Relaxed structures from a DFT study of W on Ti's site at the prismatic ⟨a⟩ edge dislocation in Ti (P63/mmc)

They can include metastable forms and reference structures, such as a clean host or a free molecule. Learned potentials proposed many of the starting structures, and made any amorphous part.

The defect in the dipole's cell (Ti647W), relaxed in PBEsol with the first 416 atoms held:
648
Lattice="39.0903 0 0 1.3669 30.2865 0 0 0 9.1859" pbc="T T T"
Ti 23.411 1.481 0.001
Ti 35.373 1.464 0.001
Ti 38.375 1.549 0.001
Ti 20.424 1.571 0.001
Ti 2.349 1.72 0.001
Ti 17.387 1.731 0.001
Ti 5.351 1.794 0.001
Ti 8.366 1.8 0.001
Ti 11.387 1.804 0.001
Ti 14.396 1.802 0.001
Ti 24.913 3.932 0.001
Ti 27.893 3.876 0.001
Ti 30.874 3.868 0.001
Ti 33.861 3.909 0.001
Ti 21.937 4.013 0.001
Ti 36.849 3.979 0.001
Ti 0.764 4.079 0.001
Ti 18.945 4.115 0.001
Ti 3.854 4.269 0.001
Ti 6.862 4.295 0.001
Ti 9.87 4.295 0.001
Ti 12.877 4.305 0.001
Ti 15.878 4.289 0.001
Ti 26.432 6.398 0.001
Ti 29.382 6.362 0.001
Ti 32.337 6.375 0.001
Ti 35.302 6.436 0.001
Ti 23.477 6.478 0.001
Ti 38.282 6.525 0.001
Ti 2.228 6.642 0.002
Ti 20.506 6.574 0.001
Ti 17.483 6.685 0.001
Ti 5.391 6.898 0.001
Ti 8.375 6.884 0.002
Ti 11.351 6.891 0.001
Ti 14.333 6.92 0.001
Ti 27.943 8.894 0.002
Ti 30.827 8.877 0.002
Ti 33.71 8.913 0.002
Ti 25.071 8.961 0.001
Ti 36.578 9 0.001
Ti 22.211 9.059 0.001
Ti 39.423 9.109 0.001
Ti 19.377 9.171 0.001
Ti 3.113 9.296 0.001
Ti 16.602 9.344 0.001
Ti 5.839 9.607 0.001
Ti 8.523 9.632 0
Ti 11.192 9.638 0.001
Ti 13.875 9.627 0
Ti 37.869 11.627 0.001
Ti 20.923 11.703 0.001
Ti 1.561 11.802 0.001
Ti 18.141 11.864 0.001
Ti 4.327 12.024 0.001
Ti 15.372 12.058 0
Ti 7.117 12.158 0
Ti 9.85 12.176 0
Ti 12.583 12.172 0
Ti 19.621 14.385 0.001
Ti 2.85 14.49 0
Ti 16.836 14.532 0
Ti 5.649 14.619 0
Ti 14.035 14.642 0
Ti 8.451 14.713 0
Ti 11.234 14.721 0
Ti 18.288 17.035 0.001
Ti 4.19 17.102 0
Ti 15.478 17.134 0
Ti 7.008 17.199 0
Ti 12.66 17.216 0
Ti 9.834 17.254 0
Ti 16.933 19.626 0.001
Ti 5.546 19.679 0
Ti 8.393 19.742 0
Ti 14.098 19.705 0
Ti 11.25 19.751 0
Ti 4.048 22.139 0
Ti 18.423 22.095 0.001
Ti 6.919 22.209 0
Ti 9.806 22.24 0
Ti 12.693 22.23 0
Ti 15.567 22.177 0
Ti 17.145 24.63 0.001
Ti 5.343 24.656 0.001
Ti 8.299 24.703 0.001
Ti 11.252 24.716 0.001
Ti 14.201 24.69 0
Ti 3.774 27.076 0.001
Ti 6.763 27.138 0.001
Ti 15.732 27.129 0.001
Ti 18.709 27.059 0.001
Ti 9.754 27.17 0.001
Ti 12.748 27.167 0.001
Ti 2.236 29.48 0.001
Ti 20.234 29.476 0.001
Ti 5.241 29.573 0.001
Ti 8.236 29.614 0.001
Ti 11.249 29.623 0.001
Ti 14.257 29.614 0.001
Ti 17.243 29.571 0.001
Ti 21.884 0.766 2.297
Ti 36.899 0.769 2.298
Ti 0.867 0.935 2.298
Ti 18.854 0.921 2.297
Ti 3.864 1.004 2.298
Ti 6.856 1.041 2.298
Ti 9.875 1.048 2.298
Ti 12.889 1.037 2.298
Ti 15.872 0.995 2.297
Ti 26.385 3.129 2.298
Ti 29.379 3.104 2.298
Ti 32.376 3.125 2.298
Ti 23.403 3.187 2.298
Ti 35.368 3.178 2.298
Ti 20.412 3.292 2.297
Ti 38.373 3.281 2.298
Ti 2.346 3.454 2.298
Ti 5.339 3.489 2.298
Ti 8.357 3.471 2.298
Ti 11.383 3.473 2.298
Ti 14.395 3.491 2.297
Ti 17.376 3.454 2.297
Ti 24.949 5.619 2.298
Ti 27.9 5.572 2.298
Ti 30.854 5.567 2.298
Ti 33.814 5.604 2.298
Ti 22 5.694 2.297
Ti 36.776 5.669 2.298
Ti 0.678 5.772 2.298
Ti 19.022 5.796 2.297
Ti 3.771 5.925 2.298
Ti 6.843 5.861 2.298
Ti 9.865 5.852 2.298
Ti 12.887 5.869 2.298
Ti 15.95 5.94 2.297
Ti 29.377 8.042 2.298
Ti 23.627 8.146 2.298
Ti 26.494 8.072 2.298
Ti 32.266 8.056 2.298
Ti 35.148 8.111 2.298
Ti 20.787 8.239 2.297
Ti 38.002 8.199 2.298
Ti 1.756 8.311 2.298
Ti 7.156 8.42 2.299
Ti 9.861 8.409 2.297
Ti 12.566 8.43 2.298
Ti 17.958 8.35 2.297
Ti 4.507 8.522 2.297
Ti 15.214 8.545 2.297
Ti 25.107 10.613 2.298
Ti 22.278 10.708 2.297
Ti 36.501 10.655 2.298
Ti 19.467 10.822 2.297
Ti 39.325 10.765 2.298
Ti 3.027 10.933 2.298
Ti 8.491 11.031 2.296
Ti 11.216 11.036 2.297
Ti 16.682 10.976 2.297
Ti 5.783 11.106 2.297
Ti 13.925 11.126 2.296
Ti 20.94 13.322 2.297
Ti 1.539 13.408 2.297
Ti 18.159 13.468 2.297
Ti 4.312 13.583 2.297
Ti 15.382 13.616 2.296
Ti 7.101 13.678 2.296
Ti 9.845 13.676 2.296
Ti 12.59 13.691 2.296
Ti 19.62 15.993 2.297
Ti 2.842 16.089 2.297
Ti 16.836 16.133 2.297
Ti 5.642 16.208 2.297
Ti 14.029 16.231 2.296
Ti 8.444 16.283 2.297
Ti 11.225 16.29 2.296
Ti 4.16 18.729 2.297
Ti 18.306 18.656 2.297
Ti 6.988 18.82 2.297
Ti 12.653 18.835 2.297
Ti 15.484 18.76 2.297
Ti 9.82 18.866 2.297
Ti 5.482 21.335 2.297
Ti 16.987 21.277 2.297
Ti 8.358 21.395 2.297
Ti 11.242 21.402 2.297
Ti 14.12 21.357 2.297
Ti 3.851 23.811 2.297
Ti 15.668 23.847 2.297
Ti 18.626 23.76 2.297
Ti 6.816 23.886 2.297
Ti 9.772 23.919 2.297
Ti 12.721 23.905 2.297
Ti 20.179 26.227 2.297
Ti 2.291 26.268 2.297
Ti 5.279 26.346 2.297
Ti 17.201 26.312 2.297
Ti 8.265 26.399 2.297
Ti 11.247 26.414 2.297
Ti 14.226 26.38 2.297
Ti 21.695 28.668 2.297
Ti 39.85 28.698 2.297
Ti 3.764 28.789 2.297
Ti 6.75 28.849 2.297
Ti 15.731 28.833 2.297
Ti 18.706 28.764 2.297
Ti 9.744 28.885 2.297
Ti 12.745 28.879 2.297
Ti 23.411 1.481 4.594
Ti 35.373 1.464 4.594
Ti 38.375 1.549 4.594
Ti 20.424 1.571 4.594
Ti 2.349 1.72 4.594
Ti 17.387 1.73 4.594
Ti 5.351 1.794 4.594
Ti 8.366 1.8 4.594
Ti 11.387 1.803 4.594
Ti 14.396 1.802 4.594
Ti 24.913 3.932 4.594
Ti 27.893 3.875 4.594
Ti 30.874 3.868 4.594
Ti 33.861 3.909 4.594
Ti 21.937 4.013 4.594
Ti 36.849 3.979 4.594
Ti 0.764 4.079 4.594
Ti 18.945 4.115 4.594
Ti 3.854 4.269 4.594
Ti 6.862 4.295 4.594
Ti 9.87 4.295 4.594
Ti 12.877 4.305 4.594
Ti 15.878 4.289 4.594
Ti 26.432 6.398 4.594
Ti 29.382 6.362 4.594
Ti 32.337 6.375 4.594
Ti 35.302 6.436 4.594
Ti 23.477 6.478 4.594
Ti 38.282 6.525 4.594
Ti 2.228 6.642 4.595
Ti 20.506 6.574 4.594
Ti 17.483 6.685 4.594
Ti 5.39 6.898 4.594
Ti 8.375 6.884 4.595
Ti 11.351 6.89 4.594
Ti 14.332 6.92 4.594
Ti 27.943 8.894 4.594
Ti 30.827 8.877 4.595
Ti 33.71 8.913 4.595
Ti 25.071 8.961 4.594
Ti 36.578 9 4.594
Ti 22.211 9.059 4.594
Ti 39.423 9.109 4.594
Ti 19.377 9.171 4.594
Ti 3.113 9.296 4.594
Ti 16.602 9.344 4.594
Ti 5.839 9.607 4.594
Ti 8.523 9.632 4.593
Ti 11.192 9.638 4.594
Ti 13.875 9.628 4.593
Ti 37.869 11.626 4.594
Ti 20.923 11.703 4.594
Ti 1.561 11.802 4.594
Ti 18.142 11.864 4.594
Ti 4.327 12.024 4.593
Ti 15.372 12.058 4.593
Ti 7.117 12.158 4.593
Ti 9.85 12.176 4.593
Ti 12.583 12.172 4.593
Ti 19.621 14.385 4.594
Ti 2.85 14.49 4.593
Ti 16.836 14.532 4.593
Ti 5.649 14.619 4.593
Ti 14.035 14.642 4.593
Ti 8.451 14.714 4.593
Ti 11.234 14.721 4.593
Ti 18.288 17.035 4.594
Ti 4.19 17.102 4.593
Ti 15.478 17.134 4.593
Ti 7.008 17.199 4.593
Ti 12.66 17.216 4.593
Ti 9.834 17.254 4.593
Ti 16.933 19.626 4.593
Ti 5.546 19.679 4.593
Ti 8.393 19.742 4.593
Ti 14.098 19.705 4.593
Ti 11.25 19.751 4.593
Ti 4.048 22.139 4.593
Ti 18.423 22.095 4.593
Ti 6.919 22.209 4.593
Ti 9.806 22.24 4.593
Ti 12.693 22.23 4.593
Ti 15.567 22.177 4.593
Ti 17.145 24.63 4.593
Ti 5.343 24.656 4.594
Ti 8.299 24.703 4.593
Ti 11.252 24.716 4.593
Ti 14.201 24.69 4.593
Ti 3.774 27.076 4.594
Ti 6.763 27.138 4.594
Ti 15.732 27.129 4.594
Ti 18.709 27.059 4.594
Ti 9.754 27.17 4.594
Ti 12.748 27.167 4.594
Ti 2.236 29.48 4.594
Ti 20.234 29.476 4.594
Ti 5.241 29.573 4.594
Ti 8.236 29.614 4.594
Ti 11.249 29.623 4.594
Ti 14.257 29.615 4.594
Ti 17.243 29.571 4.594
Ti 21.884 0.766 6.89
Ti 36.899 0.769 6.89
Ti 0.867 0.935 6.891
Ti 18.854 0.92 6.89
Ti 3.864 1.004 6.89
Ti 6.856 1.041 6.891
Ti 9.875 1.048 6.891
Ti 12.889 1.037 6.89
Ti 15.872 0.995 6.89
Ti 26.385 3.129 6.891
Ti 29.379 3.104 6.891
Ti 32.376 3.125 6.891
Ti 23.403 3.187 6.89
Ti 35.368 3.178 6.891
Ti 20.412 3.292 6.89
Ti 38.373 3.281 6.891
Ti 2.346 3.454 6.891
Ti 5.339 3.489 6.891
Ti 8.357 3.471 6.891
Ti 11.383 3.473 6.891
Ti 14.395 3.491 6.89
Ti 17.376 3.454 6.89
Ti 24.949 5.619 6.891
Ti 27.901 5.572 6.891
Ti 30.854 5.567 6.891
Ti 33.814 5.604 6.891
Ti 22 5.694 6.89
Ti 36.776 5.669 6.891
Ti 0.678 5.773 6.891
Ti 19.022 5.796 6.89
Ti 3.771 5.925 6.891
Ti 6.843 5.861 6.89
Ti 9.865 5.852 6.891
Ti 12.887 5.869 6.891
Ti 15.95 5.94 6.89
Ti 29.377 8.042 6.891
Ti 23.627 8.146 6.891
Ti 26.494 8.072 6.891
Ti 32.266 8.056 6.891
Ti 35.148 8.111 6.891
Ti 20.787 8.239 6.89
Ti 38.002 8.199 6.891
Ti 1.756 8.311 6.891
Ti 7.156 8.42 6.893
Ti 9.861 8.409 6.89
Ti 12.566 8.43 6.89
Ti 17.958 8.35 6.89
Ti 4.507 8.522 6.89
Ti 15.214 8.545 6.89
Ti 25.107 10.613 6.891
Ti 22.278 10.708 6.89
Ti 36.501 10.655 6.891
Ti 19.467 10.822 6.89
Ti 39.325 10.765 6.891
Ti 3.027 10.933 6.891
Ti 8.491 11.031 6.889
Ti 11.216 11.037 6.89
Ti 16.682 10.977 6.89
Ti 5.783 11.106 6.89
Ti 13.925 11.126 6.889
Ti 20.94 13.322 6.89
Ti 1.539 13.408 6.89
Ti 18.159 13.468 6.89
Ti 4.312 13.583 6.89
Ti 15.382 13.616 6.889
Ti 7.101 13.678 6.889
Ti 9.845 13.676 6.89
Ti 12.59 13.691 6.889
Ti 19.62 15.993 6.89
Ti 2.842 16.089 6.89
Ti 16.835 16.133 6.89
Ti 5.642 16.209 6.89
Ti 14.029 16.231 6.89
Ti 8.444 16.283 6.89
Ti 11.226 16.29 6.89
Ti 4.16 18.729 6.89
Ti 18.306 18.656 6.89
Ti 6.988 18.82 6.89
Ti 12.653 18.835 6.89
Ti 15.484 18.76 6.89
Ti 9.82 18.866 6.89
Ti 5.482 21.335 6.89
Ti 16.987 21.277 6.89
Ti 8.358 21.395 6.89
Ti 11.242 21.402 6.89
Ti 14.12 21.357 6.89
Ti 3.851 23.811 6.89
Ti 15.668 23.847 6.89
Ti 18.626 23.76 6.89
Ti 6.816 23.886 6.89
Ti 9.772 23.919 6.89
Ti 12.721 23.905 6.89
Ti 20.179 26.227 6.89
Ti 2.291 26.268 6.89
Ti 5.279 26.346 6.89
Ti 17.201 26.312 6.89
Ti 8.265 26.399 6.89
Ti 11.247 26.414 6.89
Ti 14.226 26.38 6.89
Ti 21.695 28.668 6.89
Ti 39.85 28.698 6.89
Ti 3.764 28.789 6.89
Ti 6.75 28.849 6.89
Ti 15.731 28.832 6.89
Ti 18.706 28.764 6.89
Ti 9.744 28.885 6.89
Ti 12.745 28.879 6.89
Ti 26.392 1.418 0.002
Ti 29.387 1.385 -0.001
Ti 32.384 1.409 0.002
Ti 29.385 11.416 0.001
Ti 32.226 11.427 0.001
Ti 26.553 11.477 0.002
Ti 35.057 11.506 0.002
Ti 23.73 11.576 0.001
Ti 27.991 14.005 0.001
Ti 30.789 13.965 0
Ti 33.588 14.025 0.001
Ti 25.191 14.105 0
Ti 36.385 14.146 0
Ti 22.401 14.233 0.002
Ti 39.161 14.315 0.002
Ti 26.64 16.63 0.006
Ti 34.917 16.661 0.007
Ti 23.861 16.761 0.001
Ti 21.082 16.904 -0.001
Ti 28.076 19.155 0.008
Ti 33.463 19.158 0.007
Ti 22.561 19.407 0.002
Ti 19.758 19.526 0.001
Ti 38.984 19.47 0.003
Ti 2.711 19.584 0.001
Ti 26.795 21.741 0.008
Ti 34.709 21.749 0.03
Ti 24.07 21.887 0.003
Ti 37.451 21.933 0.005
Ti 29.259 24.399 0.007
Ti 32.286 24.403 0.012
Ti 20.097 24.549 0.001
Ti 23.084 24.451 0.005
Ti 38.478 24.479 0.008
Ti 2.382 24.58 0.001
Ti 24.735 26.795 0
Ti 27.734 26.772 0.007
Ti 33.799 26.772 0.008
Ti 21.701 26.947 0
Ti 39.86 26.966 0.001
Ti 29.246 29.223 0.001
Ti 32.271 29.219 0.002
Ti 23.263 29.323 0.002
Ti 26.25 29.253 -0.001
Ti 38.272 29.317 0.002
Ti 24.877 0.682 2.297
Ti 27.877 0.654 2.298
Ti 30.889 0.654 2.297
Ti 33.895 0.685 2.297
Ti 27.948 10.547 2.298
Ti 30.805 10.533 2.298
Ti 33.661 10.571 2.298
Ti 29.374 13.034 2.297
Ti 32.21 13.047 2.297
Ti 26.548 13.102 2.297
Ti 35.035 13.135 2.297
Ti 23.739 13.2 2.297
Ti 37.843 13.25 2.297
Ti 30.781 15.53 2.296
Ti 27.983 15.585 2.297
Ti 33.58 15.61 2.296
Ti 25.184 15.699 2.297
Ti 36.381 15.745 2.297
Ti 22.4 15.841 2.297
Ti 39.158 15.919 2.297
Ti 29.404 18.058 2.296
Ti 32.141 18.064 2.295
Ti 26.644 18.184 2.297
Ti 34.902 18.233 2.296
Ti 23.887 18.353 2.297
Ti 37.653 18.423 2.296
Ti 21.107 18.516 2.297
Ti 1.347 18.6 2.297
Ti 28.182 20.641 2.299
W 30.731 20.572 2.295
Ti 33.297 20.67 2.296
Ti 25.423 20.848 2.296
Ti 36.092 20.9 2.297
Ti 22.66 21.051 2.296
Ti 38.867 21.123 2.297
Ti 2.614 21.239 2.297
Ti 19.842 21.173 2.297
Ti 30.777 23.316 2.296
Ti 27.744 23.386 2.296
Ti 33.814 23.417 2.297
Ti 24.664 23.55 2.297
Ti 36.891 23.597 2.297
Ti 21.608 23.66 2.297
Ti 39.958 23.712 2.297
Ti 26.238 25.975 2.297
Ti 29.272 25.969 2.296
Ti 32.253 25.981 2.296
Ti 35.297 25.992 2.296
Ti 23.175 26.126 2.297
Ti 38.375 26.169 2.297
Ti 24.735 28.518 2.297
Ti 27.735 28.468 2.297
Ti 30.754 28.466 2.297
Ti 33.781 28.475 2.297
Ti 36.786 28.533 2.297
Ti 26.392 1.418 4.593
Ti 29.387 1.385 4.596
Ti 32.384 1.409 4.593
Ti 29.385 11.417 4.595
Ti 32.226 11.427 4.595
Ti 26.553 11.477 4.594
Ti 35.057 11.506 4.593
Ti 23.73 11.576 4.594
Ti 27.991 14.005 4.593
Ti 30.789 13.965 4.595
Ti 33.589 14.025 4.593
Ti 25.191 14.105 4.595
Ti 36.384 14.146 4.594
Ti 22.401 14.233 4.593
Ti 39.161 14.315 4.592
Ti 26.639 16.63 4.589
Ti 29.411 16.552 4.598
Ti 32.143 16.557 4.598
Ti 34.917 16.661 4.585
Ti 23.861 16.761 4.594
Ti 37.69 16.825 4.594
Ti 21.083 16.904 4.595
Ti 1.382 16.986 4.595
Ti 28.075 19.154 4.587
Ti 30.772 19.197 4.608
Ti 33.464 19.158 4.583
Ti 25.338 19.259 4.604
Ti 36.201 19.306 4.61
Ti 22.561 19.407 4.592
Ti 19.758 19.526 4.593
Ti 38.984 19.47 4.59
Ti 2.711 19.584 4.592
Ti 26.795 21.741 4.574
Ti 34.711 21.75 4.569
Ti 29.433 21.843 4.608
Ti 24.07 21.887 4.589
Ti 32.079 21.852 4.625
Ti 37.451 21.933 4.589
Ti 1.195 22.044 4.595
Ti 21.258 21.999 4.594
Ti 26.187 24.342 4.604
Ti 35.37 24.346 4.609
Ti 29.258 24.399 4.583
Ti 32.285 24.403 4.582
Ti 20.097 24.549 4.593
Ti 23.084 24.451 4.588
Ti 38.478 24.479 4.585
Ti 2.382 24.58 4.593
Ti 24.735 26.795 4.594
Ti 27.734 26.773 4.586
Ti 30.762 26.796 4.603
Ti 33.799 26.772 4.586
Ti 36.803 26.8 4.595
Ti 21.701 26.947 4.594
Ti 39.86 26.966 4.594
Ti 29.246 29.223 4.593
Ti 32.271 29.219 4.593
Ti 23.263 29.323 4.593
Ti 26.25 29.254 4.595
Ti 35.273 29.25 4.596
Ti 38.272 29.317 4.593
Ti 24.878 0.683 6.89
Ti 27.871 0.653 6.89
Ti 30.896 0.652 6.891
Ti 33.893 0.686 6.891
Ti 27.948 10.546 6.891
Ti 30.805 10.533 6.891
Ti 33.662 10.57 6.891
Ti 29.374 13.036 6.89
Ti 32.211 13.049 6.89
Ti 26.549 13.098 6.89
Ti 35.035 13.13 6.89
Ti 23.738 13.2 6.89
Ti 37.845 13.25 6.89
Ti 30.781 15.534 6.89
Ti 27.975 15.583 6.89
Ti 33.591 15.606 6.889
Ti 25.186 15.701 6.89
Ti 36.378 15.744 6.89
Ti 22.401 15.837 6.89
Ti 39.157 15.913 6.89
Ti 29.402 18.071 6.889
Ti 32.143 18.077 6.888
Ti 26.649 18.163 6.89
Ti 34.9 18.195 6.888
Ti 23.877 18.354 6.89
Ti 37.67 18.425 6.889
Ti 21.106 18.521 6.89
Ti 1.348 18.607 6.89
Ti 28.105 20.608 6.891
Ti 30.757 20.635 6.888
Ti 33.42 20.62 6.888
Ti 25.419 20.885 6.888
Ti 36.095 20.962 6.89
Ti 22.663 21.05 6.889
Ti 38.863 21.119 6.89
Ti 2.616 21.238 6.89
Ti 19.841 21.173 6.89
Ti 27.793 23.34 6.889
Ti 33.744 23.348 6.889
Ti 30.768 23.403 6.889
Ti 24.632 23.558 6.89
Ti 36.94 23.611 6.889
Ti 21.608 23.665 6.89
Ti 39.957 23.72 6.89
Ti 26.243 25.984 6.89
Ti 29.242 25.965 6.889
Ti 32.282 25.971 6.89
Ti 35.286 26.002 6.89
Ti 23.175 26.122 6.89
Ti 38.377 26.164 6.89
Ti 24.73 28.52 6.89
Ti 27.737 28.462 6.89
Ti 30.755 28.476 6.89
Ti 33.777 28.467 6.89
Ti 36.792 28.535 6.89
Ti 32.079 21.851 9.146
Ti 29.41 16.552 9.181
Ti 32.144 16.558 9.18
Ti 37.69 16.825 9.185
Ti 1.382 16.986 9.184
Ti 30.772 19.194 9.166
Ti 25.338 19.259 9.176
Ti 36.201 19.306 9.169
Ti 29.434 21.842 9.18
Ti 1.195 22.044 9.184
Ti 21.258 21.999 9.185
Ti 26.188 24.342 9.175
Ti 35.372 24.346 9.169
Ti 30.763 26.796 9.176
Ti 36.803 26.801 9.185
Ti 35.273 29.25 9.185
